At the r2SCAN level, hexagonal LuTaN2 (P63/mmc) shows a K_0 of 276 GPa.
At the r2SCAN level, orthorhombic Mg3Rh4B2 (Cmmm) shows a K_0 of 137 GPa.
At the r2SCAN level, hexagonal Pt13Ag3 (P-6m2) shows a K_0 of 232 GPa.
According to r2SCAN, hexagonal CaMoN2 (P63/mmc) has a K_0 of 235 GPa.